| Formula | Case | Functional | Remark | net growth per cycle (GPC) of Al at 200 °C [atoms/nm²] | net growth per cycle (GPC) of Cu at 200 °C [atoms/nm²] |
|---|---|---|---|---|---|
| thermal ALD of CuAl on Al/Cu-terminated η2-CuAl(001) (axes b < c < a) from [CuI]3, then Al(CH3)3, then H2 | doses: 10 Pa for 2 s then 100 Pa for 10 s then 100 Pa for 10 s, with 5 s purges | a mean-field microkinetic model on rev-vdW-DF2 (worse than guessing on published processes) | this model missed its lab check; growth may be false or begin too cold, as the functionals may put it too far downhill; growth from the precursor alone may be false; saturation is unsure, as dense layers rebuild the surface; by-products leave only because the model's crowding weakens their binding; unlimited, CVD-like growth from an endless supply of gas, off the film's composition, with solid C favoured; not yet steady | 0.00 | 90 |